Calculated properties

When interstitial B in TiSi [Pnma] (under 1 bar each of B2H6 and H2, if no compound forms) is calculated with RPBE on rescaled r2SCAN geometries (remark: not checked against measurements), the common logarithm of the equilibrium B-to-host atom ratio in solid solution at 100 °C is -12.6 and the common logarithm of the equilibrium B-to-host atom ratio in solid solution at 400 °C is -4.9.
We ran RPBE on rescaled r2SCAN geometries on B bound to a monovacancy in cubic iridium (Ir) [Fm3̄m] (equilibrated vacancies, P_B₂H₆ = P_H₂ = 1 bar, provided no compound phase forms) (remark: not checked against measurements) and found that its common logarithm of the equilibrium B-to-host atom ratio in solid solution at 100 °C is -11.0 and its common logarithm of the equilibrium B-to-host atom ratio in solid solution at 400 °C is -3.4.